DFT results

OH-terminated α-cristobalite SiO2(101) with 4.9 OH nm⁻² as single silanols, reaction O-ZnCl* + H2O → O-Zn(OH)* + HCl (co-reactant's ligand exchange; following O-H* + ZnCl2 → O-ZnCl* + HCl; the grafted Zn is bonded to one O and one OH of the surface), 1.63 nm² cell by r2SCAN+rVV10 => final length of the Zn-O bond formed in the reaction 1.81 Å, final length of the H-O bond formed in the reaction 1.00 Å